Simulation summary

r²SCAN+rVV10 run on otherwise H-covered Si(111), reaction SiH4(g) → SiH3* + H* (dissociative adsorption) at two neighbouring top atoms (bare Si and bare Si), 1.15 nm² cell finished: ZPE contribution to the surface reaction barrier Ea, referenced to the adsorbed reactant = -0.03 eV, zero-point vibrational contribution to the energy of the activated complex, relative to the separated reactants = -0.01 eV, ΔE_ZPE of adsorption, prior to reaction = 0.02 eV, ΔZPE of reaction (separated reactants → product) = 0.05 eV
r²SCAN+rVV10 run on amorphous SiO2 with a surface OH concentration of 4.1 × 10¹⁴ cm⁻², etch step (*O)2SiF2 + HF(g) + HF(g) → (*O)SiF3 + *OH + HF(g) (HF breaking the Si-O back bond, with a second HF as the proton's relay; once the site has reacted with 1 HF), at a site where one Si atom starts bonded to F at 1.57, F at 1.57, O at 1.61, O at 1.61 Å, 1.45 nm² cell (remark: one patch of a glass that a learned potential made; one site of one small amorphous model; the surface is metastable, as it has a lower form) finished: zero-point energy contribution to the activation energy from the adsorbed state = -0.09 eV, zero-point contribution to the energy of the transition state above the separated reactants = 0.07 eV, ΔZPE of co-adsorption of both reactants, pre-reaction = 0.16 eV, ΔE_ZPE for the reaction, from isolated reactants to isolated products = 0.08 eV